Simulation summary

C4 Nb4 Ta1 in I4/m, dilute P impurity by r2SCAN meta-GGA => E_sol(P_C) 0.78 eV, E_sol(P_C) at the solubility limit 2.42 eV, volume change per P atom substituting for C 9.7 Å3
ZrNbC2 in R-3m, dilute P solute by r2SCAN meta-GGA => E_sol(P_C) 0.74 eV, E_sol(P_C) at the solubility limit 1.89 eV, volume change per P atom substituting for C 10.6 Å3